DFT results

We ran HSE06 on orthorhombic HfPt2 (Cmcm, No. 63) (remark: without LO-TO splitting) and found that its ω_max(Γ) is 162 cm⁻¹.